{"compound": "O vacancy with added NH near the interface of SiO2 on Si0.5Ge0.5(001) strained to Si", "system": "d_int = 0.3 Å (in Si₀.₅Ge₀.₅, from interface #1)", "method": "r2SCAN", "remark": "one site in one model; one charge is only metastable; the passivant doesn't stay bonded at the defect; its rebonding leaves an atom further out short of a bond; the same calculation in HSE06 missed its lab check", "transition level above valence band of Si0.5Ge0.5 (0/-1) [eV]": 2.95, "transition level above valence band of Si0.5Ge0.5 (0/-2) [eV]": 1.65}